optB86b-vdW gives Bi₂Ge₃Se₆ (#160) a mass density of 6.54 g/cm^3, an energy above the convex hull of competing phases of 46 meV per atom and a total density of states (TDOS) at EF of 0.19 per eV per atom.

r²SCAN gives Sc5Hf3N8 (R-3m) a shear modulus of 182.2 GPa and a Young's modulus E of 435 GPa.

r²SCAN gives Ba₂Ni₅Ge₄ (#12) a magnetic moment per atom of 0.00 μB per atom.

r²SCAN gives RbHSeO₃ (#2) a ΔHf of -1.28 eV/atom.